| crystal | space group | system | functional | remark | result |
|---|---|---|---|---|---|
| monoclinic HfO2 | - | point defect Sn_Hf, charge -1, spin 1/2, about C1 symmetry, nucleus: O with 3 Hf at 2.09 to 2.21 Å and 1 Sn at 2.36 Å, 2.36 Å from the atom with the most spin | DD-PBE0 on HSE06 geometries | this charge is never the stable one | isotropic hyperfine parameter a for ¹⁷O -60.8 MHz; anisotropic part b of the ¹⁷O hyperfine interaction (A∥ = a_iso + 2b) -6.18 MHz; ¹⁷O quadrupole coupling constant -1.36 MHz; site spin magnetisation (Voronoi-cell integration) 0.056 electrons |
| bare Cu(111) | - | reaction Ru(EtCp)2 → C14H17Ru* + H* (by C-H scission; Ru(EtCp)2 = bis(ethylcyclopentadienyl)ruthenium) at a full inhibitor layer of hexafluoroacetylacetone (enol) (bound by Hhfac → C5HO2F6* + ½ H2; 2.7 per nm²), 1.48 nm² cell, gas at 10 Pa | transition-state theory on optB88-vdW//r²SCAN+rVV10 | not checked against measurements; the inhibitors move aside, over an unknown barrier; with estimated vibrations | Arrhenius activation energy at 250 °C, relative to the adsorbed state 1.45 eV; log10 k_fwd (k_fwd in s⁻¹, adsorbed reactant) at 250 °C -0.1; log10 kr (reverse reaction, kr in s⁻¹) at 250 °C 8.4; log10 γ (γ = reaction probability per collision) at 250 °C -11.9 |
| gas-phase dissociative ionization e⁻ + Zn(OH)(iPr-amd) → Zn(iPr-amd)⁺ + OH + 2 e⁻ | - | iPr-amd: N,N'-diisopropylacetamidinato | B2GP-PLYP-D3(BJ)//ωB97X-D3(BJ) | not checked against measurements | thermochemical threshold at 0 K 10.59 eV |
| Rh(C2H5)(PF3)2(a) → Rh(C2H4)(PF3)2(a) + H(a) on RhAl(110)-Al/Rh | - | - | harmonic transition-state theory on RPBE//rev-vdW-DF2 | - | log10(kf/s⁻¹) at 200 °C 4.5; log10(kf/s⁻¹) at 300 °C 5.9; log10(kf/s⁻¹) at 400 °C 7.0; lg(k_rev/s⁻¹) at 300 °C, site-normalised, unit coverages 2.6 |
| polar Pca2₁ phase of HfO2 with 6.25 cat.% Ta and N on 3.12% of anion sites | - | zero pressure, single Hf30Ta2O62N2 SQS realization, uniform (no nucleation or domain walls) switching via Pbcm with through-plane O displacement past the cations | r²SCAN+rVV10 | this method missed its lab check; real films switch at far lower fields | forward intrinsic coercive field (maximum-slope estimate from the switching path) 17.7 MV/cm; intrinsic switching field from the maximum slope of the energy path, backward 17.6 MV/cm |
| amorphous InGaZnO4 generated with a cooling rate of 270 K/ps | - | O atom (bonded to 2 In and 2 Zn; 3.23 Å from the defect) at an O vacancy (charge 0; the missing O was bonded to 1 Ga and 2 Zn; nearest metals Ga at 1.5 Å, Zn at 1.7 Å, Zn at 1.9 Å, Ga at 2.7 Å and Ga at 2.7 Å) | HSE06 on r²SCAN geometries | such values missed their lab check; a learned potential made the glass; includes a lasting rearrangement of the glass | oxygen-17 quadrupolar coupling C_Q 3.19 MHz |
| model of the nitrided Si(001)–SiO2 interface | - | O atom (bonded to 2 Si at 1.64 Å with an angle of 133°; 2.9 Å from the defect's centre; 0.2 Å into the amorphous SiO2 from the interface) at a regular Si-Si bond with added F (charge +1; 1.2 Å into the Si from the interface) in a stack | r²SCAN ΔSCF on HSE06 geometries | atoms' shifts narrowly missed their lab check; one small model of the interface | O 1s BE shift (reference: mean peak position inside the amorphous SiO2, defect absent) 0.00 eV |
| the reaction (CH3)2NNH2* + O* → CH3N(CH2)NH2* + OH* on W(110) | - | - | optB88-vdW//rev-vdW-DF2 | the same calculation in rev-vdW-DF2 missed its lab check | activation barrier with respect to the separately adsorbed reactants 1.48 eV |
| the reaction CO* → C* + O* on Al-terminated θ-CuAl2(001) precovered with 10.9 O per nm² | - | 1.46 nm² cell | optB88-vdW//rev-vdW-DF2 | the same calculation in rev-vdW-DF2 missed its lab check on clean surfaces' barriers; the surface itself rearranges; the layer rearranges into a higher form than its reference, and a lower one may exist; an adsorbed state may be short-lived; the layer has a lower arrangement that the search missed; the saddle has no imaginary mode on a rigid slab; may include a further rebuilding of the surface; the saddle is mainly another motion than the bond's breaking | forward activation barrier from the adsorbed reactant 0.69 eV |
| amorphous In-Zn mixed oxide with a molar In-to-Zn ratio of 1:2 | - | O atom (bonded to 3 In at 2.06 to 2.09 Å), non-defective cell, melt-quench realization 2 | LAK on r²SCAN geometries | such values missed their lab check; a learned potential made the glass | oxygen-17 quadrupolar coupling C_Q 4.83 MHz |
| interstitial H in a stack of orthorhombic Hf0.5Zr0.5O2 between W(001) electrodes with 6.0 more O per nm² | - | 8.5 Å from the electrode's outer plane at interface 2, in the orthorhombic Hf0.5Zr0.5O2, 7.5×10¹³ per cm² | LAK | one site in one model | equilibrium defect charge state at the electrode's Fermi level 1 e; Bader electrons gained by the electrode from the defect 0.39; net atomic charge of H from Bader analysis 0.56 e |
| an O vacancy with 2 N in place of 2 O beside it near the interface of amorphous HfO2 on amorphous In2O3 | - | 2.4 Å into the amorphous In2O3 from interface 1 | TASK | one site in one model; shallow levels aren't counted; a nearby site is lower; a lower state of another sort isn't counted; includes a wider rearrangement of the stack | most stable defect charge state with the Fermi energy at the amorphous In2O3 valence-band edge 4 e; q at EF = E_CBM of amorphous In2O3 0.00 e |
| Au_6 cluster on α-Al2O3(0001) hydroxylated with 15.3 bridging OH per nm² | - | lowest-energy geometry found, no chemical reaction with the support | PBEsol | the same calculation in r2SCAN+rVV10 missed its lab check; a larger cell may hold a lower, longer shape | binding energy per atom relative to isolated adatoms (positive = bound) 1.57 eV; energy required to detach a single atom from the cluster onto the bare surface as an isolated adatom 2.36 eV; ΔE per atom relative to bulk metal 1.31 eV; per-atom atomization energy of the supported cluster, to free atoms and the bare surface 2.42 eV; splitting energy into 4-atom + 2-atom adsorbed clusters 1.18 eV; splitting energy into 3-atom + 3-atom adsorbed clusters 2.79 eV |
| non-crystalline In–Ga–Zn oxide with [In]:[Ga]:[Zn] = 5:1:3 | - | O atom (bonded to 1 In, 1 Ga and 2 Zn; 2.69 Å from the defect) at interstitial H (charge -1; as a hydroxyl; nearest metals Zn at 2.4 Å, In at 2.6 Å, In at 2.7 Å, In at 2.7 Å and In at 2.8 Å) | LAK on r²SCAN geometries | such values missed their lab check; a learned potential made the glass; it may ionize in a larger cell; metals trap two of the electrons, and in HSE06 such forms are almost never as stable as charge +1 | oxygen-17 quadrupolar coupling C_Q 2.02 MHz |
| non-crystalline In–Ga–Zn oxide with [In]:[Ga]:[Zn] = 2:1:1 | - | O atom (bonded to 3 In and 1 Zn; 3.13 Å from the defect) at an O vacancy holding one H (charge +1; as H on metal; the missing O was bonded to 2 In and 2 Zn; nearest metals Zn at 2.0 Å, In at 2.2 Å, In at 2.2 Å, Zn at 2.5 Å and Zn at 3.5 Å) | LAK on r²SCAN geometries | such values missed their lab check; a learned potential made the glass | oxygen-17 quadrupolar coupling C_Q 1.36 MHz |
| α-quartz SiO2 | P3221 | interstitial N, net spin 0 μB at charge -1 and 1 μB at charge -2, in a metastable form at charge -1 | HSE06 | a lower electronic state was found; one charge is never the lowest (negative U); one vibration describes it poorly; from an extrapolated curve; such values missed their lab check | Huang–Rhys factor in charge state -2, starting from the geometry of charge state -1 130 |
| 3C-SiC | F-43m | Al on C's site, charge +1, 2 unpaired electrons | PBEsol | rough, as its electronic state depends on the k-points; sensitive to a small gap between the defect's levels | minimum principal value of the onsite force-constant tensor Φii of the aluminum atom 13.6 eV/Å²; intermediate principal on-site spring constant k_mid of aluminum 13.6 eV/Å²; maximum principal value of the onsite force-constant tensor Φii of the aluminum atom 20.8 eV/Å² |
| gaseous CH2ClBr | - | name: bromochloromethane | binary-encounter-Bethe (BEB) theory on Hartree-Fock orbitals with an ωB97M-V threshold | not checked against measurements | total electron impact ionisation cross-section at 100 eV 9.27 Å²; total electron impact ionisation cross-section at 200 eV 7.11 Å²; total electron impact ionisation cross-section at 500 eV 4.05 Å²; total electron impact ionisation cross-section at 1000 eV 2.42 Å² |
| tungstenite (S2W) | P6_3/mmc | point defect La_W | r²SCAN+rVV10 with HSE06 band edges | a charge may not be stable; this method missed its lab check | minimum stable charge state -3 e |
| gas-phase ion-pair formation e⁻ + Se(NMe2) → Se⁻ + NMe2⁺ + e⁻ | - | - | PBE0-D3(BJ)//ωB97X-D3(BJ) | not checked against measurements; a ground state's spin is unsure; the ion is taken intact, though it has a lower isomer | thermochemical threshold at 0 K 9.20 eV |
| an isolated pair of neutral Ar and Xe atoms | - | lowest electronic state found, relative to the separate atoms | scalar-relativistic Hartree-Fock | the same calculation in r2SCAN missed its lab check on noble gases' repulsion below 80 eV | pair interaction energy at an interatomic distance of 0.6 Å 1018.2 eV; pair interaction energy at an interatomic distance of 0.7 Å 621.1 eV; pair interaction energy at an interatomic distance of 0.8 Å 405.5 eV; pair interaction energy at an interatomic distance of 0.9 Å 277.0 eV; pair interaction energy at an interatomic distance of 1 Å 195.0 eV; pair interaction energy at an interatomic distance of 1.1 Å 139.1 eV |
| orthorhombic Ni4SiY | Cmmm | top surface (111), transport within that plane at right angles to [1-10], monocrystalline, completely diffuse boundary scattering, cell chosen with a < b | r²SCAN + a Boltzmann size-effect model | not checked against measurements; its bulk resistivity comes from a calculation that missed its lab check | ρ(295 K) of a square wire, w = h = 5 nm 40.2 μΩ·cm; ρ(295 K) of a square wire, w = h = 10 nm 28.1 μΩ·cm; ρ(295 K) of a square wire, w = h = 20 nm 21.9 μΩ·cm |
| cubic OsSi | Pm-3m | vacancy-mediated Si self-diffusion jump, jump vector (1, 0, 0) in fractional coordinates, jump length 2.94 Å | PBEsol | not checked against measurements | migration barrier 2.10 eV |
| bare (-111)-oriented monoclinic ZrO2 surface | - | ordered monolayer of the carboxylic acid C11H5F17O2 (R-COOH → RCOO* + H*, R = 1H,1H,2H,2H-perfluorodecyl, H* on a surface anion) | optB88-vdW on rev-vdW-DF2 geometries | not checked against measurements; a small difference, which magnifies errors | ΔE per added molecule (2.25 → 3.38 molecules/nm², ΔE < 0 favorable) -3.1 eV |